First-principles data

1. In3AlSb4 (Cm), Cm order with 33% unlike pairs: DFT (r2SCAN) volume 33.7 Å³/atom
2. trigonal ordered HgS0.5Se0.5 (P3m1), ε_biax = +1% in the (0001) plane: SevenNet-0 (machine-learned potential) volume 29.2 Å³/atom